r²SCAN run on cubic InAs in No. 216, interstitial H, charge state +1 finished: d(H–As) to the closest As atom = 1.53 Å, d(H–In) to the closest In atom = 2.14 Å, 2nd to 4th shortest H–In interatomic distance = 3.35 Å